Simulation summary

Compound & Space group & Theory & Cell volume per atom [Å^3/atom] \\
\hline
monoclinic Zr2S2SeTe & P2_1/m & DFT-PBEsol & 25.8 \\
monoclinic Y4SnPTe2 & P2/m & SevenNet-0 (machine-learned potential) & 28.1 \\